## tetragonal Ti2MnAl in P4/mmm
DFT-r2SCAN results
quadrupole coupling size (Mn): 15.5 MHz
highest NQR line (Mn): 4.65 MHz
field gradient Vzz (Al): -0.39 ×10²¹ V/m²
field gradient's asymmetry (Al): 0.00
quadrupole coupling size (Al): 1.39 MHz
highest NQR line (Al): 0.418 MHz